## lithium hexahydroxoplatinate(IV) (#147)
r²SCAN+rVV10 results
V/N: 7.3 A^3/atom

## ThCuAl (P-62m)
r²SCAN results
magnetic moment per atom: 0.00 μ_B/atom